Calculated properties

DFT (PBEsol) predicts that Cs on the Rb site in Mo3RbTe3 (P6_3/m, No. 176) (sublattice concentration 1/4) has a lattice constant a of 9.900 Å, a lattice constant c of 4.570 Å, a mean distance from the doped site to its 9 nearest neighbours of 3.759 Å and a change in volume per atom of 1.517 %.
DFT (PBE) predicts that a (110)-oriented surface of CsCl-type cesium bromide (Pm-3m, No. 221) (12.0 Å thick) has a calculated band gap of 3.98 eV. As measured, bulk CsBr (Pm-3m) has a band gap of 7.3 eV.
DFT (PBEsol) predicts that Ti3CrN4 (P4/mmm) has a volume of 9.1 Å³/atom.
PBE+D3 predicts that a neutral missing F atom in rutile magnesium fluoride (-2.4% biaxial strain in the (001) plane, 24-atom supercell) (remark: doubtful: a missing or small moment may come from starting with too little spin, or none) has a net spin moment of the cell of 0.000 μB and a largest spin moment on one atom of 0.000 μB.
DFT (PBEsol) predicts that a (010)-oriented surface of NiPtCo (Imm2, No. 44) (3.6 Å thick) has a work function of 5.04 eV.
PBE+D3(BJ) predicts that Bi on the Se site in Mg3Li2As2Se (P4/mmm, No. 123) (sublattice concentration 1/4) (remark: doubtful: it includes the strain energy of another functional's geometry) has a substitution energy of 3.50 eV.
PET-OMAD-S+D3(BJ) (machine-learned potential) gives ordered GaTe0.5Se0.5 (P-3m1, No. 164) an energy of formation of -0.36 eV/atom.
LAK gives PdCoFe14 (Pm-3m, No. 221) a calculated band gap of 0.00 eV.
AM05 predicts that the (110) surface of rutile GeO2 (P42/mnm) (12.5 Å film) has an ionization energy of 7.72 eV.
PBE+D3(BJ) gives ordered Mg0.5Zn0.5GeO3 (R3, No. 146) a hole mass (harmonic mean over directions) of 2.220 m_e.
DFT (PBEsol) predicts that a (010)-oriented surface of SnSi3CGe3 (Cm, No. 8) (5.8 Å thick) has a mean distance to the nearest neighbour of 2.183 Å, a distance between the film's outermost nuclei of 4.699 Å and a shortest distance between two atoms of 1.790 Å.
DFT (PBE) gives P on the C site in ordered Hf0.5Zr0.5C (R-3m, No. 166) (sublattice concentration 1/14) a density of states within about 0.4 eV of the Fermi level of 0.160 states/eV per atom.
PBE+D3(BJ) predicts that a sheet of Bi2InSbTe6 (Pm) (1 layer) has an energy of formation of -0.11 eV/atom.
DFT (PBEsol) predicts that a (0001)-oriented surface of Nb3Te4 (P6_3/m, No. 176) (9.0 Å thick) has a mean distance to the nearest neighbour of 2.723 Å, a distance between the film's outermost nuclei of 7.939 Å and a shortest distance between two atoms of 2.605 Å.
RPBE predicts that the (10-10) surface of AgAl (R-3m) (6.7 Å film) (remark: doubtful: it includes the strain energy of another functional's geometry) has a surface energy of 0.59 J/m2.
DFT (r2SCAN) predicts that a (010)-oriented surface of ordered NbAs0.5P0.5 (Imm2, No. 44) (8.5 Å thick) (remark: doubtful: it includes the strain energy of another functional's geometry) has a surface energy of 2.67 J/m2.